Simulation summary

BaPbW2O8 (I-4m2) by r2SCAN+rVV10 => conduction-band effective mass 1.25 m0
tetragonal NiCrBaAs2 (I-4m2), ε_biax = +1.2% in the (100) plane by DFT (r2SCAN) (remark: doubtful) => density of electronic states g(E) within roughly 0.2 eV on either side of the Fermi level 0.351 states/eV per atom, spin polarisation of the electronic states near the Fermi level 97.11 %, highest spin magnetic moment among all atomic sites 2.905 Bohr magnetons, E_strain 2.586 meV/atom, avg. in-plane stress (+ = tension) 1.594 GPa